Simulation summary

Within r²SCAN, Al substituting for Si at the ZrSi<sub>2</sub>(010)/Si(001) interface (1.69×10¹⁴ per cm²) (remark: the contact is strongly strained; an idealized interface; this method failed its lab check) is found to have an energy at the Si site in bulk ZrSi<sub>2</sub> relative to the main interface site of -0.01 eV.
Within r²SCAN, C substituting for Si at the Ti<sub>5</sub>Si<sub>3</sub>(10-11)/Si(001) interface (1.69×10¹⁴ per cm²) (remark: another sort of site lies lower; the contact is strongly strained; a lone dopant may differ; an idealized interface; this method failed its lab check) is found to have an E(Si site, interior of Si) − E(main interface site) of 1.03 eV, an E(Si site, 7th Si atomic layer) − E(main interface site) of 0.99 eV, an energy change on moving the impurity from the main interface site to a substitutional site in the third atomic layer of Si of 0.37 eV, an energy on the substitutional site in the first atomic layer of Si relative to the main interface site of 0.72 eV, a site energy for Si-site substitution in the third atomic plane of Ti<sub>5</sub>Si<sub>3</sub> (referenced to the main interfacial site) of 0.00 eV and an energy of an interstitial at the interface relative to the main interface site of -0.79 eV.
NiSi<sub>0.5</sub>Ge<sub>0.5</sub>(10-1)//Si<sub>0.5</sub>Ge<sub>0.5</sub>(111) interface, Hf on Ni site (1.88×10¹⁴ per cm²) was studied in HSE06 (remark: another sort of site lies lower; a lone dopant may differ; an idealized interface; the same calculation in r2SCAN failed its lab check), where its E<sub>rel</sub> (Ni site, NiSi<sub>0.5</sub>Ge<sub>0.5</sub> atomic layer 2, main interface site = 0) equals 0.00 eV and its energy at the Ni site in bulk NiSi<sub>0.5</sub>Ge<sub>0.5</sub> relative to the main interface site equals 1.67 eV.
substitutional Pt on the Ni site at the NiGe(001)/Ge(001) interface (1.03×10¹⁴ per cm²) was studied in HSE06 (remark: the contact is strongly strained; an idealized interface; the same calculation in r2SCAN failed its lab check), where its energy on the Ni site in the fourth atomic layer of NiGe relative to the main interface site equals 0.00 eV and its energy at the Ni site in bulk NiGe relative to the main interface site equals 0.17 eV.
C substituting for Ge or Si at the PtSi(110)/Si<sub>0.5</sub>Ge<sub>0.5</sub>(111) interface (1.25×10¹⁴ per cm²) was studied in r²SCAN (remark: another sort of site lies lower; an idealized interface; this method failed its lab check), where its energy at the Pt site in bulk PtSi relative to the main interface site equals 1.52 eV and its energy at the Si site in bulk PtSi relative to the main interface site equals 3.83 eV.
Within HSE06, As in place of Si at the interface of CoSi2(111) on Si(111), type A (1.95×10¹⁴ per cm²) (remark: the contact is strongly strained; an idealized interface; the same calculation in r2SCAN failed its lab check) is found to have an E(Si site, interior of Si) − E(main interface site) of 0.36 eV, an energy change on moving the impurity from the main interface site to a substitutional site in the third atomic layer of Si of 0.11 eV, an energy for Si-site substitution in the second atomic layer of Si with respect to the main interfacial site of 0.00 eV and an energy at the Si site in bulk CoSi<sub>2</sub> relative to the main interface site of 0.28 eV.
Se_N at the In<sub>0.25</sub>Ga<sub>0.75</sub>N/GaN(0001) interface (2.85×10¹⁴ per cm²) was studied in HSE06, where its energy at the N site in bulk GaN relative to the main interface site equals 0.49 eV, its relative energy when substituting for N in the first In<sub>0.25</sub>Ga<sub>0.75</sub>N atomic layer (main interface site = 0) equals 0.00 eV and its energy at the N site in bulk In<sub>0.25</sub>Ga<sub>0.75</sub>N relative to the main interface site equals 0.13 eV.
Within r²SCAN, type-A NiSi<sub>2</sub> contact on Si(111), NiSi<sub>2</sub>(111)∥Si(111), with C dopant atoms on interfacial Si sites (1.95×10¹⁴ per cm²) (remark: another sort of site lies lower; a lone dopant may differ; an idealized interface; this method failed its lab check) is found to have an energy at the Si site in bulk NiSi<sub>2</sub> relative to the main interface site of 2.28 eV.
Within r²SCAN, Ge substituting for Si at the WSi<sub>2</sub>(110)/Si(001) interface (1.12×10¹⁴ per cm²) (remark: an idealized interface; this method failed its lab check) is found to have an E(Si site, interior of Si) − E(main interface site) of 0.11 eV, an E(Si site, 7th Si atomic layer) − E(main interface site) of 0.10 eV, an energy change on moving the impurity from the main interface site to a substitutional site in the third atomic layer of Si of 0.07 eV, an energy for Si-site substitution in the second atomic layer of Si with respect to the main interfacial site of 0.07 eV, an energy on the substitutional site in the first atomic layer of Si relative to the main interface site of 0.00 eV and an energy at the Si site in bulk WSi<sub>2</sub> relative to the main interface site of 0.87 eV.
Sb in place of Si at the interface of SiO2 on Si(111), abrupt model (1.95×10¹⁴ per cm²) was studied in HSE06 (remark: a nearly equal site gives another shift; energies inside the oxide are probably several eV too high; an idealized interface; this method failed its lab check), where its E(Si site, interior of Si) − E(main interface site) equals 0.02 eV, its energy change on moving the impurity from the main interface site to a substitutional site in the third atomic layer of Si equals 0.00 eV, its energy for Si-site substitution in the second atomic layer of Si with respect to the main interfacial site equals 0.04 eV and its energy at the Si site in bulk SiO<sub>2</sub> relative to the main interface site equals 5.54 eV.
Y in place of Ni at the interface of NiSi0.5Ge0.5(010) on Si0.5Ge0.5(001) (1.62×10¹⁴ per cm²) was studied in HSE06 (remark: another sort of site lies lower; a lone dopant may differ; an idealized interface; the same calculation in r2SCAN failed its lab check), where its E<sub>rel</sub> (Ge site, NiSi<sub>0.5</sub>Ge<sub>0.5</sub> atomic layer 2, main interface site = 0) equals -0.49 eV, its E<sub>rel</sub> (Ni site, NiSi<sub>0.5</sub>Ge<sub>0.5</sub> atomic layer 2, main interface site = 0) equals 0.00 eV and its energy at the Ni site in bulk NiSi<sub>0.5</sub>Ge<sub>0.5</sub> relative to the main interface site equals 1.95 eV.
Sb incorporated on Ge or Si sites at the boundary between the Ge layer and the underlying Si(001) (1.69×10¹⁴ per cm²) was studied in r²SCAN, where its E(Si site, interior of Si) − E(main interface site) equals -0.04 eV, its energy at the substitutional site in the sixth Si atomic layer relative to the main interface site equals -0.02 eV, its energy change on moving the impurity from the main interface site to a substitutional site in the third atomic layer of Si equals 0.00 eV, its energy for Si-site substitution in the second atomic layer of Si with respect to the main interfacial site equals 0.05 eV, its energy on the substitutional site in the first atomic layer of Si relative to the main interface site equals 0.04 eV and its energy for Ge-site substitution in the second atomic layer of Ge with respect to the main interfacial site equals 0.08 eV.
Cu as an interstitial at the interface of Si0.75Ge0.25 on Si(001) (1.69×10¹⁴ per cm²) was studied in r²SCAN (remark: the alloy is an ordered stand-in), where its interstitial site energy in the bulk-like region of Si, referenced to the main interfacial site equals 0.03 eV, its energy of an interstitial at the interface relative to the main interface site equals 0.00 eV and its E<sub>rel</sub> of an interstitial in the Si<sub>0.75</sub>Ge<sub>0.25</sub> interior vs. the main interface site equals 0.08 eV.
Within r²SCAN, B in place of Ge at the interface of TiGe2(010) on Ge(001) (1.24×10¹⁴ per cm²) (remark: another sort of site lies lower; the contact is strongly strained; an idealized interface; this method failed its lab check) is found to have an E<sub>rel</sub> (Ge site, TiGe<sub>2</sub> atomic layer 2, main interface site = 0) of 0.35 eV, an energy at the Ge site in bulk TiGe<sub>2</sub> relative to the main interface site of 1.62 eV and an E<sub>rel</sub> of an interstitial in the TiGe<sub>2</sub> interior vs. the main interface site of 1.18 eV.
As in place of Si at the interface of TiSi(101) on Si(001) (1.69×10¹⁴ per cm²) was studied in r²SCAN (remark: a nearly equal site gives another shift; an idealized interface; this method failed its lab check), where its E(Si site, interior of Si) − E(main interface site) equals 0.75 eV, its E(Si site, 7th Si atomic layer) − E(main interface site) equals 0.67 eV, its energy change on moving the impurity from the main interface site to a substitutional site in the third atomic layer of Si equals 0.39 eV, its energy for Si-site substitution in the second atomic layer of Si with respect to the main interfacial site equals 0.00 eV, its energy on the substitutional site in the first atomic layer of Si relative to the main interface site equals 0.34 eV and its relative energy when substituting for Si in the first TiSi atomic layer (main interface site = 0) equals 0.10 eV.
P incorporated on Ge or Si sites at the SiO<sub>2</sub>/Si<sub>0.5</sub>Ge<sub>0.5</sub>(001) heterojunction interface (1.62×10¹⁴ per cm²) was studied in r²SCAN (remark: energies inside the oxide are probably several eV too high; an idealized interface; this method failed its lab check), where its relative energy when substituting for Si in the first Si<sub>0.5</sub>Ge<sub>0.5</sub> atomic layer (main interface site = 0) equals 2.13 eV, its energy at the Si site in bulk SiO<sub>2</sub> relative to the main interface site equals 4.64 eV and its energy at the O site in bulk SiO<sub>2</sub> relative to the main interface site equals 1.00 eV.
Ge_Si at the C54-TiSi<sub>2</sub>(010)/Si(001) interface (1.35×10¹⁴ per cm²) was studied in HSE06 (remark: the contact is strongly strained; an idealized interface; the same calculation in r2SCAN failed its lab check), where its E(Si site, interior of Si) − E(main interface site) equals 0.12 eV, its energy change on moving the impurity from the main interface site to a substitutional site in the third atomic layer of Si equals 0.10 eV, its energy for Si-site substitution in the second atomic layer of Si with respect to the main interfacial site equals 0.00 eV and its relative substitution energy, Si site, C54-TiSi<sub>2</sub> bulk, vs. main interface site equals 0.28 eV.
Within HSE06, Pt in place of Ni at the interface of NiSi2(111) on Si(111), type A (1.95×10¹⁴ per cm²) (remark: an idealized interface; the same calculation in r2SCAN failed its lab check) is found to have an E<sub>rel</sub> (Ni site, NiSi<sub>2</sub> atomic layer 2, main interface site = 0) of 0.00 eV and an energy at the Ni site in bulk NiSi<sub>2</sub> relative to the main interface site of 0.12 eV.
Within r²SCAN, an interstitial hydrogen atom at the interface of In<sub>0.5</sub>Ga<sub>0.5</sub>As grown on (001)-oriented InP (1.43×10¹⁴ per cm²) is found to have an E<sub>rel</sub> of an interstitial in the InP interior vs. the main interface site of 0.02 eV, an energy of an interstitial at the interface relative to the main interface site of 0.00 eV and an E<sub>rel</sub> of an interstitial in the In<sub>0.5</sub>Ga<sub>0.5</sub>As interior vs. the main interface site of -0.04 eV.
Within HSE06, Si in place of Ge at the interface of NiGe(001) on Ge(001) (1.03×10¹⁴ per cm²) (remark: the contact is strongly strained; an idealized interface; the same calculation in r2SCAN failed its lab check) is found to have an E(Ge site, interior of Ge) − E(main interface site) of 0.38 eV, an energy change on moving the impurity from the main interface site to a substitutional site in the third atomic layer of Ge of 0.33 eV, an energy at the Ge site in the sixth atomic layer of NiGe relative to the main interface site of 0.00 eV and an energy at the Ge site in bulk NiGe relative to the main interface site of 0.05 eV.
Within r²SCAN, Al in place of Ge or Si at the interface of C49-TiSi2(010) on Si0.5Ge0.5(001) (1.62×10¹⁴ per cm²) (remark: a nearly equal site gives another shift; an idealized interface; this method failed its lab check) is found to have an energy at the Ge site in bulk Si<sub>0.5</sub>Ge<sub>0.5</sub> relative to the main interface site of 0.94 eV, an energy at the Si site in bulk Si<sub>0.5</sub>Ge<sub>0.5</sub> relative to the main interface site of 0.90 eV, an energy at the Si site in the sixth atomic layer of Si<sub>0.5</sub>Ge<sub>0.5</sub> relative to the main interface site of 0.81 eV, a site energy for Si-site substitution in the third atomic plane of Si<sub>0.5</sub>Ge<sub>0.5</sub> (referenced to the main interfacial site) of 0.49 eV, a relative energy when substituting for Si in the first Si<sub>0.5</sub>Ge<sub>0.5</sub> atomic layer (main interface site = 0) of 0.02 eV and a relative energy when substituting for Ge in the first Si<sub>0.5</sub>Ge<sub>0.5</sub> atomic layer (main interface site = 0) of 0.00 eV.
Within HSE06, GaP on Si(001) with Sb incorporated on Si sites at the interface (1.69×10¹⁴ per cm²) is found to have an E(Si site, interior of Si) − E(main interface site) of -0.02 eV, an energy change on moving the impurity from the main interface site to a substitutional site in the third atomic layer of Si of 0.04 eV and an energy for Si-site substitution in the second atomic layer of Si with respect to the main interfacial site of 0.00 eV.
Se in place of N at the interface of AlN on GaN(0001) (2.85×10¹⁴ per cm²) was studied in r²SCAN, where its energy at the N site in bulk GaN relative to the main interface site equals -0.03 eV, its energy at the N site in the sixth atomic layer of GaN relative to the main interface site equals -0.01 eV, its energy on the N site in the fourth atomic layer of GaN relative to the main interface site equals 0.00 eV, its E<sub>rel</sub> (N site, GaN atomic layer 2, main interface site = 0) equals 0.10 eV, its relative energy when substituting for N in the first AlN atomic layer (main interface site = 0) equals 0.54 eV and its energy at the N site in bulk AlN relative to the main interface site equals 0.87 eV.
Within r²SCAN, Sb_As at the interface of Al(001) with As-terminated GaAs(001) (1.56×10¹⁴ per cm²) (remark: an idealized interface; this method failed its lab check on Si and Ge) is found to have an energy at the As site in bulk GaAs relative to the main interface site of 0.06 eV, an energy change on moving the impurity from the main interface site to the As site in the 7th atomic layer of GaAs of 0.06 eV, a site energy for As-site substitution in the third atomic plane of GaAs (referenced to the main interfacial site) of 0.05 eV and a relative energy when substituting for As in the first GaAs atomic layer (main interface site = 0) of 0.00 eV.